Simulation summary

Boltzmann equation in r²SCAN gives Cd4MnTe5 (space group I-4) (remark: without scattering by spins) a ratio of the best direction's lattice thermal conductivity to the worst's at 300 K by the Boltzmann equation in r2SCAN of 1.06, a lattice thermal conductivity in its worst direction at 300 K by the Boltzmann equation in r2SCAN of 4.73 W/(m K) and a mean lattice thermal conductivity at 300 K by the Boltzmann equation in r2SCAN of 4.94 W/(m K).
Boltzmann equation in r²SCAN+rVV10 gives AlBi3In2 (space group I-4m2) (remark: without scattering by electrons; metallic, and in good metals electrons carry most of the heat; the lattice part leaves out scattering by electrons, so may be too high) a ratio of the best direction's lattice thermal conductivity to the worst's at 300 K by the Boltzmann equation in r2SCAN of 1.55, a lattice thermal conductivity in its worst direction at 300 K by the Boltzmann equation in r2SCAN of 2.98 W/(m K) and a mean lattice thermal conductivity at 300 K by the Boltzmann equation in r2SCAN of 4.06 W/(m K).